DFT results

We ran PBEsol on HSE06 geometries on interstitial Ag in α-Al2O3 [R-3c] (charge +2, spin 1/2, about Ci symmetry, nucleus: Al with 6 O at 1.80 to 2.10 Å, 2.87 Å from the atom with the most spin, mean of 2 alike) (remark: the isotropic part lacks core polarization) and found that its isotropic ²⁷Al hyperfine coupling a is -3.37 MHz and its axial ²⁷Al hyperfine coupling b (A∥ = a + 2b) is 0.43 MHz.

We ran r²SCAN on HSE06 geometries on the Ga-Zn pair (Ga_Al–Zn_Al) in AlN (aluminium nitride) (charge 0, spin 1/2, about Cs symmetry, nucleus: Al with 4 N at 1.89 to 1.90 Å, 2.89 Å from the atom with the most spin) (remark: the isotropic part lacks core polarization) and found that its isotropic ²⁷Al hyperfine coupling a is 5.20 MHz and its axial ²⁷Al hyperfine coupling b (A∥ = a + 2b) is 0.36 MHz.